Simulation summary

Formula, Space group, Case, Functional, Remark, Result
suspended 6-cation-layer-thick TiO2 membrane cut parallel to the (001) plane of anatase (I41/amd), -, "cell: 2×2, cell area: 57 Å², HF uptake: 6 per face per cell", r2SCAN+rVV10, not checked against measurements, "avg. M–OH bond length (surface OH, bound to 3 cations) 2.12 Å; average Bader charge of surface OH bonded to 3 cations -0.63 e; avg. Bader charge of surface H2O (no cation bonds) 0.10 e"
"tungsten (110) (clean starting surface, added hydrogen coverage 7.1 nm⁻²)", -, "recoil ejection of WH from the surface, WH kicked as a unit along the outward surface normal, shared ligands included, 10 W-W, 2 W-H and 2 H-W surface bonds, W 1.07 Å below the topmost atom, 0.85 nm² supercell, T = 0 K, one 11.43 eV recoil trajectory, fragment taken as the kicked atoms with whatever ligands clung to them, less any lost", r2SCAN molecular dynamics, -, "restoring force acting on the outgoing fragment, t = 16.19 fs 4.01 eV/Å; restoring force acting on the outgoing fragment, t = 31.59 fs 3.34 eV/Å; restoring force acting on the outgoing fragment, t = 50.23 fs 4.04 eV/Å; restoring force acting on the outgoing fragment, t = 71.83 fs 3.76 eV/Å; restoring force acting on the outgoing fragment, t = 95.65 fs 2.51 eV/Å; restoring force acting on the outgoing fragment, t = 127.57 fs 1.59 eV/Å"
the reaction SiH3Cl* → SiH3* + Cl* on Ni/Si-terminated NiSi(111) precovered with 1.9 dmap per nm², -, "1.54 nm² cell, dmap: 1-dimethylamino-2-propoxide", optB88-vdW//rev-vdW-DF2, not checked against measurements; the layer has a lower arrangement that the search missed, reaction energy at infinite separation of the adsorbed species -1.07 eV
"gallium zinc oxide (amorphous, 1 Ga per 5 Zn)", -, "Zn atom (bonded to 4 O; 2.56 Å from the defect) at an O vacancy holding one H (charge +1; as H on metal; the missing O was bonded to 4 Zn; nearest metals Zn at 1.8 Å, Zn at 1.9 Å, Zn at 2.6 Å, Zn at 2.7 Å and Zn at 3.1 Å)", r2SCAN, such values missed their lab check; a learned potential made the glass, ⁶⁷Zn NMR quadrupolar coupling parameter C_Q 23.5 MHz; η (EFG) 0.39
(110) surface of ZnF2, -, "ligand transfer F* + SiCl3(CH3) → Cl* + SiFCl2(CH3), which hands Cl to a top Zn atom (originally bonded to 5 F), 1.65 nm² surface cell", ωB97M-V//r2SCAN+rVV10, not checked against measurements, energy of the lowest-energy bound state located relative to the separated reactants -1.79 eV; ΔE_rxn from the most strongly bound state found to the separated products 1.00 eV
C_O+F near the a-SiO2/a-InGaZnO4 interface (model 2), -, "a-InGaZnO4 side of interface 1, d = 1.9 Å", HSE06, one site in one model; one charge is only metastable; the glass itself may hold the carrier; includes a wider rearrangement of the stack; its depth differs with its charge; this method missed its lab check, (+3/+2) charge transition level above the VBM of amorphous InGaZnO4 3.40 eV
bixbyite In2O3, Ia-3, "Mg on In's site next to Mg on In's site, charge 0, on the In site with 6 O at 2.13 to 2.23 Å", r2SCAN, -, "Q_O (Bader, single atom at r = 1.1 Å from the defect centre) -1.42 e; Q_O (Bader, single atom at r = 2.0 Å from the defect centre) -0.76 e; Q_O (Bader, single atom at r = 2.6 Å from the defect centre) -1.33 e; Q_In (Bader, single atom at r = 2.7 Å from the defect centre) 1.92 e; O Bader charge averaged over 2 atoms located 2.8 Å from the center of the defect -1.33 e; O Bader charge averaged over 2 atoms located 3.0 Å from the center of the defect -1.33 e"
isolated Ta adatom on Mo(100), -, -, RPBE, the same calculation in r2SCAN+rVV10 missed its lab check on metal adatoms, "Ead, free-atom reference (negative for exothermic adsorption) -7.374 eV"
Ni(PF3)4 on Al-terminated NiAl(100), -, -, optB88-vdW//rev-vdW-DF2, "the same calculation in rev-vdW-DF2 missed its lab check on binding energies; some starts fell apart, so it may be short-lived", "ΔG_ads (harmonic approximation, 200 °C, 10 Pa) 0.71 eV; ΔG_ads (harmonic approximation, 300 °C, 10 Pa) 0.97 eV; ΔG_ads (harmonic approximation, 400 °C, 10 Pa) 1.23 eV"
an O vacancy in amorphous In-Ga oxide (In:Ga = 3:1), -, "180-atom sample no. 1, Fermi level at the conduction band minimum, against ½O2", HISS, a learned potential made the glass; not checked against measurements, "E_form (q = +2, most stable site) 2.22 eV"
polar o-HfO2 co-doped on the cation sublattice with Al (6.25%) and Ta (6.25%), -, "epitaxial constraint: polar phase (001), biaxial strain +2%, orientation of lowest energy for this phase, 1 SQS, Hf28Al2Ta2O64", r2SCAN+rVV10, -, V per cation 33.43 Å3; mean in-plane stress (tensile positive) 4.9 GPa
hydroxylated (0001) surface of wurtzite ZnO with 5.6 bridging OH groups per nm², -, "surface O atom (bonded to H and Zn, and to Hf of the adsorbate; donating an H bond to O; 0.5 Å above the adsorbate-free surface's top heavy atom; one of 2 alike) beside intact adsorbed HfCp(NMe2)3, adsorption density 0.92 nm⁻²", r2SCAN ΔSCF on r2SCAN+rVV10 geometries, "its lab check passed, but had no case like this; the slab has an unscreened polarization field; partly dissociated, with a bond stretched by over 18%; a bond of the surface opens", "O 1s XPS shift due to final-state effects, measured from the substrate's own peak 0.87 eV"
α-Al2O3, -, "(Zn_Al + Hf_Al) complex, charge +1, spin 1/2, about C1 symmetry, nucleus: O with 3 Al at 1.88 to 1.99 Å and 1 Zn at 1.95 Å, with the most spin", r2SCAN on HSE06 geometries, "HSE06, which gave the structure, may spread the hole too far", ¹⁷O CQ -6.37 MHz; ∫(ρ↑ − ρ↓) dV over the atom's Voronoi cell 0.295 electrons
Pd3 cluster adsorbed on monolayer MoTe2, -, lowest-energy flat-lying configuration, r2SCAN+rVV10, -, "minimum Pd-Pd interatomic distance in the cluster 2.91 Å; nearest-neighbor distance to a surface Te atom 2.51 Å; cluster charge by Bader (QTAIM) partitioning -0.47 e; Hirshfeld-partitioned net spin moment on the supported cluster 0.0 Bohr magnetons; metal–support adhesion energy of the whole cluster, with the free cluster held in its adsorbed shape (positive if bound) 5.80 eV"
w-AlN, -, "(Ti_Al + Be_Al) complex, charge -1, spin 1/2, about Cs symmetry, nucleus: Ti with 5 N at 1.91 to 2.74 Å, part of the defect and with the most spin", r2SCAN on HSE06 geometries, "transition-metal guests' couplings missed their lab check; the orbital term is left out, and may be large; in a test radical the isotropic part was over 25% off the all-electron value", ⁴⁷Ti anisotropic hyperfine coupling b (A∥ = a + 2b) 14.5 MHz
tetragonal Nb4N3, No. 139, "point defect Sn_Nb, lowest of the nonequivalent sites, elemental-reference or zero-vacancy-energy bounds for the rich limits, equilibrium with other compounds disregarded", RPBE on r2SCAN geometries, not checked against measurements, dissolution energy of Sn from bulk Sn (Nb-rich) 4.12 eV; dissolution energy of Sn from bulk Sn (N-rich) 2.75 eV
GaN/Si3N4 heterostructure formed on the polar surfaces of GaN, -, Si atom (bonded to 1 O at 1.64 Å and 3 N at 1.75 to 1.80 Å; bonded to the added O; 1.0 Å into the amorphous Si3N4 from the interface at the N face (000-1) of GaN) at a Si dangling bond (backed by three N) with added OH (charge 0; 1.4 Å into the amorphous Si3N4 from the interface at the N face (000-1) of GaN) in a stack, r2SCAN ΔSCF on HSE06 geometries, atoms' shifts narrowly missed their lab check; one small model of the interface; the frozen core made Si's shifts 12% too large in test molecules, "Si 2p BE shift (reference: mean peak position inside the amorphous Si3N4, defect absent) 0.26 eV"
zinc-blende SiGe, -, "point defect Au_Si, an ordered alloy, charge +1, spin 1, about C1 symmetry, nucleus: Si with 4 Ge at 2.38 to 2.42 Å, 3.98 Å from the atom with the most spin", PBEsol on HSE06 geometries, the ground state is unsure, ∫(ρ↑ − ρ↓) dV over the atom's Voronoi cell 0.028 electrons
h-BN, -, "(N_B + C_B) complex, at the measured lattice, charge -1, atom: N with 1 C at 1.28 Å and 1 B at 1.44 Å, 1.3 Å from the defect", PBEsol ΔSCF on r2SCAN geometries, such values missed their lab check, N 1s core-level shift relative to the perfect crystal -2.20 eV
hexagonal SiC, No. 186, "interstitial lithium at a double Shockley-type stacking fault on (0001), (6,2) in Zhdanov notation,, 4H, Zhdanov sequence towards the Si face, q = +1", r2SCAN (VASP), -, "Bader charge of Li at the lowest-energy site near the middle of the fault 0.8 e; minimum Li–C separation, lowest-energy site near the fault center 1.890 Å"
MoCo2B4, Immm, "(011) top surface, current in that plane and perpendicular to [100], single crystal with fully diffuse surfaces", r2SCAN + a Boltzmann size-effect model, not checked against measurements; its bulk resistivity comes from a calculation that missed its lab check, "line resistivity at 295 K (5 nm CD, aspect ratio 1) 61.6 μΩ cm; line resistivity at 295 K (10 nm CD, aspect ratio 1) 38.5 μΩ cm; line resistivity at 295 K (20 nm CD, aspect ratio 1) 26.6 μΩ cm"
gaseous TaF5(NCMe), -, name: (acetonitrile)pentafluorotantalum, G0W0@ωB97X-D3(BJ)//ωB97X-D3(BJ), not checked against measurements, "electron binding energy of occupied level 13, numbered downward from the highest with degenerate levels taken together 30.8 eV; electron binding energy of occupied level 14, numbered downward from the highest with degenerate levels taken together 35.0 eV; electron binding energy of occupied level 15, numbered downward from the highest with degenerate levels taken together 36.2 eV"
amorphous InGaZnO4 slab bearing 6.9 OH per square nanometer of surface, -, "band of the bend of OH bonded to Hf and In (the lower in wavenumber of 2 such; one mode per cell) at the reacting site before the step O-HfCl3* + H2O → O-HfCl2(OH)* + HCl (earlier: HfCl4 binds at O-H and loses Cl as HCl), cell area 1.2 nm²", PBEsol, "not checked against measurements; one small patch, and a learned potential made the glass; other bonds also changed, which the equation doesn't show; rough, from few k-points", IR band intensity per simulation cell (sum over both field directions parallel to the surface) 17 km/mol
reaction Ru(Me-amd)(CO)2* → Ru(Me-amd)(CO)* + CO* on Al/Ru-terminated RuAl(110), -, "Me-amd: N,N'-dimethylacetamidinate", RPBE//rev-vdW-DF2, an earlier saddle may be higher, activation energy (Ea) relative to the adsorbed reactant state 0.51 eV
R3m-phase InGaZnO4 doped on the Ga site at Mn/(Mn + Ga) = 11.1 at.% (1.4×10²¹ Mn atoms/cm³), -, "crystal with separate Ga and Zn layers, neutral dopants in a periodic supercell, undoped r2SCAN lattice parameters, without SOC", HSE06 on r2SCAN geometries, not checked against measurements; one dopant per cell can't show mixed charge states, free-carrier-to-dopant ratio n_free/N_dop (carriers in host bands) 0.00
tetragonal ZrSiO4, No. 141, point defect Cu_Zr, r2SCAN with HSE06 band edges, such peaks were too low in GaN; this method missed its lab check on levels, emission peak energy for radiative electron capture in charge state -1 3.42 eV
(0001) surface of β-Si3N4 covered with NH2 (6.0 nm⁻²) and NH (6.0 nm⁻²), -, "reaction N-GaMe2* + NH3 + NH3 → N-GaMe(NH2)* + CH4 + NH3 (co-reactant's ligand exchange; following N-H* + GaMe3 → N-GaMe2* + CH4; the grafted Ga is bonded to one N and one NH2 of the surface), 1.50 nm² supercell", transition-state theory on r2SCAN+rVV10, this method missed its lab check on barriers, log10(kf/s⁻¹) at 100 °C starting from the adsorbed pre-reaction complex -10.7; log10(kf/s⁻¹) at 200 °C starting from the adsorbed pre-reaction complex -6.1; log10(kf/s⁻¹) at 300 °C starting from the adsorbed pre-reaction complex -3.2; log10(kf/s⁻¹) at 400 °C starting from the adsorbed pre-reaction complex -1.1
"indium zinc oxide (amorphous, 1 In per 2 Zn)", -, "O atom (bonded to 2 In and 3 Zn; 3.58 Å from the defect) at interstitial H (charge +1; as a hydroxyl; nearest metals Zn at 2.5 Å, Zn at 2.5 Å, Zn at 2.7 Å, Zn at 2.7 Å and In at 2.8 Å)", r2SCAN, such values missed their lab check; a learned potential made the glass, ¹⁷O quadrupole coupling C_Q (eQV_zz/h) 3.07 MHz; η (EFG) 0.33
"amorphous mixed oxide of indium, gallium and zinc in the atomic proportions 3:2:1", -, "In atom (bonded to 6 O at 2.06 to 2.51 Å), defect-free, melt-quenched sample 6", r2SCAN with semicore states, "such values missed their lab check, which had only other elements; a learned potential made the glass", QCC C_Q for In-115 -176 MHz
gas-phase protolysis MoH2(EtCp)2 + HCOOH → MoH(EtCp)2(HCOO) + H2, -, -, ωB97X-D3(BJ), -, length of the newly formed Mo–O bond in the first product 2.11 Å; first-product Mayer bond order for the newly created Mo–O bond 0.58; charge on Mo in the first product from Hirshfeld population analysis 0.48 e; r(H-H) for the newly formed bond in product 2 0.76 Å; MBO of the newly formed H–H bond in the second product 1.00
beta-Ga2O3, No. 12, "(V_O + Be_Ga) complex, CN(Ga site) = 6 O at 2.00 Å on average, CN(O site) = 3 Ga at 1.87 Å on average, total moment 1 μ_B in the 0 charge state and 0 μ_B in the -1 charge state, using the metastable structure of the 0 charge state", HSE06, "one charge is never the lowest (negative U); the host also self-traps holes; from an extrapolated curve; such barriers missed their lab check, and real ones can be far lower", "Eb,p (classical, CC diagram, q = -1 before capture) 0.36 eV"
OH-terminated α-cristobalite SiO2(101) with 4.9 single Si-OH groups per nm², -, "band of the antisymmetric deformation of CH3 bonded to Mo (2 modes per cell) at the reacting site after the step O-MoCl4* + AlMe3 → O-MoMeCl3* + AlMe2Cl (earlier: MoCl5 binds at O-H and loses Cl as HCl), cell area 1.6 nm²", r2SCAN+rVV10, such values missed their lab check in r2SCAN+rVV10; the product may have lower forms, harmonic vibrational frequency of the band's lowest mode 1384 cm-1; highest harmonic frequency in the band 1412 cm-1